First-principles data

Ge$_2$InGaTe$_5$ (P3m1), +2% biaxial strain in the (0001) plane, other dimensions held by rev-vdW-DF2 -> E$_{strain}$ 6.281 meV atom⁻¹, mean in-plane stress (negative in compression) 1.751 GPa